DFT results

monoclinic Sr2TeSeO6 in No. 6 was studied in DFT (PBEsol) (remark: doubtful), where its m_e* equals 1.30 m₀.